crystal, space group, system, functional, remark, result
hafnium silicate, I4_1/amd, "fluorine–lanthanum defect pair (F_O–La_Hf), charge -1, spin 1/2, about Cs symmetry, nucleus: Si with 4 O at 1.64 to 1.68 Å, 2.87 Å from the atom with the most spin", HSE, this charge is never the stable one; the isotropic part lacks core polarization, isotropic hyperfine interaction with the ²⁹Si nucleus -31.9 MHz; anisotropic ²⁹Si hyperfine constant b (A∥ = a + 2b) -8.87 MHz
O2 adsorbed on Al-terminated Ni2Al3(10-11), -, -, detailed balance with unit sticking on rev-vdW-DF2, "this method missed its lab check on binding energies; some starts fell apart, so it may be short-lived", log10(k_des/s⁻¹) at 200 °C -25.1; log10(k_des/s⁻¹) at 300 °C -17.8; log10(k_des/s⁻¹) at 400 °C -12.8
"α-cristobalite SiO2(101) in reconstructed form, with surface NH2, after adsorption of 1.2 HF per nm²", -, 1.63 nm² cell, r²SCAN+rVV10, "the surface is metastable, as it has a lower form", "shift of the vacuum level from the unmodified surface, relative to the potential deep in the slab 0.33 eV"
surface step Al(CH3)2Cl(ads) → Al(CH3)Cl(ads) + CH3(ads) on Al/Rh-terminated RhAl(110) with a preadsorbed CH2CHCH2 coverage of 3.0 nm⁻², -, 1.01 nm² cell, RPBE//rev-vdW-DF2, "the barrier may be too high, as the path starts above the reactants' lowest state", energy barrier for the surface reaction from the adsorbed initial state 0.65 eV; transition-state energy relative to the gas-phase reactant 0.70 eV; ΔE_TS relative to the clean surface (gas-phase reference for both) 1.24 eV
clean GaAs(110) surface under +3.0% in-plane strain, -, "neutral Al atom on Ga's site, 1.44 nm² cell", ωB97M-V//r²SCAN+rVV10, r2SCAN+rVV10 missed its lab check, "energy change on moving the atom from the sixth layer to the top layer 0.23 eV; 6th-to-2nd-layer segregation energy, negative when segregation is favoured -0.03 eV; E_seg (layer 6 → layer 3), negative if favorable 0.01 eV; energy change on moving the atom from the sixth to the fourth layer 0.00 eV"
transition state for diffusion of P into the Si-terminated tetragonal WSi2(112) surface, -, "1.2 P atoms/nm², between its most stable site on the surface and that up to 2.15 Å deep", rev-vdW-DF2, the saddle leads to a state with a displaced host atom, maximal displacement magnitude among host atoms 1.07 Å; elastic strain energy stored in the host lattice 4.83 eV
AlSb, F-43m, "in tension along [100], other stresses relaxed", r²SCAN, -, transverse strain along [010] at 30% tensile strain -5.6 %; transverse strain along [010] at 32.5% tensile strain -6.5 %; transverse strain along [010] at 33.8% tensile strain -6.8 %; transverse strain along [010] at 35% tensile strain -7.8 %
amorphous In-Ga mixed oxide with a molar In-to-Ga ratio of 1:2, -, "O atom (bonded to 3 In; 3.39 Å from the defect) at interstitial H (charge +1; as a hydroxyl; nearest metals Ga at 2.3 Å, In at 2.7 Å, Ga at 3.1 Å, In at 3.3 Å and Ga at 3.3 Å)", HSE06 on r²SCAN geometries, such values missed their lab check; a learned potential made the glass, C_Q(¹⁷O) 4.69 MHz
missing Si atom near the SiO2/4H-SiC(1-100) interface, -, "5.6 Å into the 4H-SiC from interface 2, at a site bonded to 4 C, Fermi level at the VBM of 4H-SiC, against Si", HSE, one site in one model; the defect moves or rebonds away from this site; not checked against measurements, E_form(q = +2) 4.03 eV; E_form(q = +1) 5.31 eV; E_form(q = 0) 7.40 eV
vapor-phase conversion of Ga(CH3)3 and GeH4 into GaH(CH3)2 and GeH3CH3 by exchange of ligands, -, -, CCSD(T)//ωB97X-D3(BJ), "not checked against measurements; its basis overbinds saddles with such heavy atoms, so the barrier is probably too low", activation enthalpy at 298 K relative to the separated reactants on the singlet surface 131.2 kJ/mol
"HfO2(001) (monoclinic, hydroxylated, bridging OH at 7.6 nm⁻²)", -, "F atom (bonded to 2 Hf of the surface) of reacted MoF6 (split into F5MoO (with O from the slab, on Hf) and F (on Hf)), coverage 0.95 per nm²", PBEsol ΔSCF on r²SCAN+rVV10 geometries, not checked against measurements; other products may be lower, F 1s XPS chemical shift referenced to the F atom bonded to Mo in the free MoF6 molecule -2.57 eV
amorphous InGaZnO4 (cooled at 3 K/ps), -, "In atom (bonded to 5 O; 3.95 Å from the defect) at an O vacancy holding one H (charge -1; as H on metal; the missing O was bonded to 1 In, 1 Ga and 2 Zn; nearest metals Zn at 1.3 Å, Ga at 1.9 Å, Zn at 1.9 Å, In at 2.6 Å and Ga at 3.2 Å)", r²SCAN, "such values missed their lab check, which had only other elements; a learned potential made the glass; it may ionize in a larger cell; metals trap two of the electrons, and in HSE06 such forms are almost never as stable as charge +1; the sign means little, as η is near 1", indium-115 quadrupolar coupling C_Q 90 MHz; asymmetry η_Q of the quadrupole coupling tensor 0.99
Cu diffusion along the Ru(0001)/N-terminated TiN(111) coincidence interface, -, "matched at 16:13 surface cells, rotated by 13.9°, TiN strained by 0.3% and 0.3%", r²SCAN, this method missed its lab check; an idealized interface; not relaxed in its magnetic state, migration energy of the substitutional copper–ruthenium vacancy complex along [2-1-10] 2.23 eV; migration energy of the substitutional copper–ruthenium vacancy complex along [01-10] 2.23 eV
the transition state of the gas-phase ligand exchange Rh(Me-amd)(CO)2 + Si2H6 → RhH(CO)2 + CH3NC(CH3)N(CH3)SiH2SiH3, -, "singlet path; Me-amd: N,N'-dimethylacetamidinate", ωB97X-D3(BJ), -, r(Rh–N) for the bond being broken 2.06 Å; MBO(Rh–N) for the breaking bond 0.52; r(Si–H) for the bond being broken 1.56 Å; MBO(Si–H) for the breaking bond 0.63; r_Rh–H (forming bond) 1.77 Å; MBO(Rh···H) for the bond being formed 0.35
diamond (carbon), -, "boron–boron defect pair (B_C–B_C), charge -1, spin 1/2, about D3d symmetry, nucleus: C with 4 C at 1.53 to 1.55 Å, 2.54 Å from the atom with the most spin, mean of 12 alike", r²SCAN on HSE06 geometries, -, Voronoi spin population of the atom 0.002 electrons
amorphous Ga-Zn mixed oxide with a molar Ga-to-Zn ratio of 2:1, -, "Zn atom (neighbours O at 1.89, 1.91 and 1.92 Å; nearest metal Zn at 3.05 Å; 2.2 Å from the defect) at an O vacancy (charge +2; the missing O was bonded to 2 Ga and 1 Zn; nearest metals Zn at 2.2 Å, Ga at 2.7 Å, Ga at 3.3 Å, Ga at 3.5 Å and Zn at 3.5 Å)", LAK on r²SCAN geometries, such values missed their lab check; a learned potential made the glass, C_Q (e²qQ/h) of ⁶⁷Zn 48.4 MHz; asymmetry η_Q of the quadrupole coupling tensor 0.14
bare Cu(111), -, "N atom (bonded to 2 H and C, and to Cu of the surface) of intact adsorbed tBuNH2, coverage 1.14 per nm²", RPBE ΔSCF on r²SCAN+rVV10 geometries, "its lab check passed, but had no case like this", "N 1s binding energy (referenced to the Fermi level, calibrated to one measured line) 399.54 eV"
zinc-blende GaSb, F-43m, Sr on Ga's site, r²SCAN+rVV10 with HSE06 band edges, "an unsure finite-size correction; not converged with the cell's size; spin-orbit coupling matters here, and is left out; a charge may not be stable; this method missed its lab check", (0/+) donor level above the valence band 0.13 eV; (0/+) donor level below the conduction band 0.75 eV
aqueous-phase [Hg(C2H4NO2)(OH)], -, "T-shaped, singlet, ligand bound by 1 amine N and 1 carboxyl O; ligand, in any protonation state: glycinate", B3LYP-D4/C-PCM with 12 explicit outer waters, -, average distance from mercury to the coordinated amino nitrogen 2.114 Å; Hg–O(ligand carboxyl) bond distance (mean) 2.574 Å; ⟨r(Hg–O_OH)⟩ 2.025 Å; number of solute–H···OH₂ hydrogen bonds to the outer waters 3; count of accepted hydrogen bonds from outer-sphere water 5
Ta self-diffusion along the Σ11 (332)[1-10] symmetric tilt grain boundary in bcc Ta, -, -, r²SCAN, this method missed its lab check, "diffusion activation energy along [1-10], including any defect formation 2.88 eV; diffusion activation energy along [11-3], including any defect formation 2.28 eV; minimum activation energy over directions, referenced to bulk diffusion -1.62 eV"
EtOH adsorbed on bare zinc-blende ZnS(110), -, "coverage 0.82 per nm², intact", HSE06-D3//r²SCAN+rVV10, the same calculation in r2SCAN+rVV10 missed its lab check, adsorption energy (negative if bound) -1.05 eV
vapor-phase conversion of MoO2(CH3)Br and Al(CH3)3 into MoO2(CH3)2 and Al(CH3)2Br by exchange of ligands, -, -, ωB97X-D3(BJ), -, "entropy of activation at 298 K and 1 bar (singlet pathway, from separated reactants) -206.5 J/(mol K); zero-point vibrational energy contribution to the enthalpy of activation from separated reactants along the singlet path 12.4 kJ/mol"
gaseous HfF3Cl, -, name: chlorotrifluorohafnium, binary-encounter-Bethe (BEB) theory on G0W0 levels//ωB97X-D3(BJ), not checked against measurements, maximum total EI cross section 10.1 Å²; E(σ_max) for electron-impact ionization 96 eV
cassiterite (tin dioxide), -, "molybdenum substitutional on tin (Mo_Sn), charge +1, spin 1/2, about D2h symmetry, nucleus: Mo with 6 O at 1.94 to 1.99 Å, part of the defect and with the most spin", r²SCAN on HSE06 geometries, "transition-metal guests' couplings missed their lab check; the orbital term is left out, and may be large", isotropic hyperfine coupling constant a_iso of ⁹⁵Mo 53.0 MHz; molybdenum-95 axial hyperfine coupling b (A∥ = a + 2b) 30.8 MHz